Calculated properties

Calculations on surface-bound CH3OH on (10-11)-oriented hexagonal MoSi2 with silicon termination with detailed balance with unit sticking on r2SCAN+rVV10//rev-vdW-DF2 (remark: the same calculation in rev-vdW-DF2 missed its lab check on binding energies) yield a log₁₀ of the desorption rate coefficient in s⁻¹ at 200 °C of 9.3, a log₁₀ of the desorption rate coefficient in s⁻¹ at 300 °C of 10.5 and a log₁₀ of the desorption rate coefficient in s⁻¹ at 400 °C of 11.3.

Calculations on adsorbed CH3NC(CH3)NCH2 on Ru(10-11) with detailed balance with unit sticking on optB88-vdW//rev-vdW-DF2 (remark: the same calculation in rev-vdW-DF2 missed its lab check on binding energies) yield a log₁₀ of the desorption rate coefficient in s⁻¹ at 200 °C of -20.0, a log₁₀ of the desorption rate coefficient in s⁻¹ at 300 °C of -13.3 and a log₁₀ of the desorption rate coefficient in s⁻¹ at 400 °C of -8.5.

With detailed balance with unit sticking on rev-vdW-DF2, we obtain for HiPr-amd adsorbed on Si-terminated CoSi2(111) (HiPr-amd: N,N'-diisopropylacetamidine) (remark: this method missed its lab check on binding energies) a log₁₀ of the desorption rate coefficient in s⁻¹ at 200 °C of 3.4, a log₁₀ of the desorption rate coefficient in s⁻¹ at 300 °C of 6.1 and a log₁₀ of the desorption rate coefficient in s⁻¹ at 400 °C of 8.0.

Calculations on the cyclic adsorbate cyclo[CH(CH2CH3)CH2CH2CH2CH2CH2] on a Mo(111) slab with detailed balance with unit sticking on optB88-vdW//rev-vdW-DF2 (remark: the same calculation in rev-vdW-DF2 missed its lab check on binding energies) yield a log₁₀ of the desorption rate coefficient in s⁻¹ at 200 °C of 7.5, a log₁₀ of the desorption rate coefficient in s⁻¹ at 300 °C of 9.1 and a log₁₀ of the desorption rate coefficient in s⁻¹ at 400 °C of 10.1.

With detailed balance with unit sticking on r2SCAN+rVV10//rev-vdW-DF2, we obtain for IrF3 adsorbed on Ir(111) (remark: the same calculation in rev-vdW-DF2 missed its lab check on binding energies) a log₁₀ of the desorption rate coefficient in s⁻¹ at 200 °C of -29.5, a log₁₀ of the desorption rate coefficient in s⁻¹ at 300 °C of -21.2 and a log₁₀ of the desorption rate coefficient in s⁻¹ at 400 °C of -15.4.

With detailed balance with unit sticking on rev-vdW-DF2, we obtain for SiH2Cl2 on the silicon-terminated (021) surface of C49-phase TiSi2 (lattice parameters a < c < b) (remark: this method missed its lab check on binding energies; some starts fell apart, so it may be short-lived) a log₁₀ of the desorption rate coefficient in s⁻¹ at 200 °C of 12.7, a log₁₀ of the desorption rate coefficient in s⁻¹ at 300 °C of 13.1 and a log₁₀ of the desorption rate coefficient in s⁻¹ at 400 °C of 13.4.

With detailed balance with unit sticking on optB88-vdW//rev-vdW-DF2, we obtain for C6H6 adsorbed on Rh(111) (remark: the same calculation in rev-vdW-DF2 missed its lab check on binding energies; some starts fell apart, so it may be short-lived) a log₁₀ of the desorption rate coefficient in s⁻¹ at 200 °C of -5.9, a log₁₀ of the desorption rate coefficient in s⁻¹ at 300 °C of -1.8 and a log₁₀ of the desorption rate coefficient in s⁻¹ at 400 °C of 1.0.

Calculations on adsorbed Al(C2H5)Br2 on Al-terminated Al3Ta(110) with detailed balance with unit sticking on optB88-vdW//rev-vdW-DF2 (remark: the same calculation in rev-vdW-DF2 missed its lab check on binding energies) yield a log₁₀ of the desorption rate coefficient in s⁻¹ at 200 °C of -4.4, a log₁₀ of the desorption rate coefficient in s⁻¹ at 300 °C of -0.6 and a log₁₀ of the desorption rate coefficient in s⁻¹ at 400 °C of 2.1.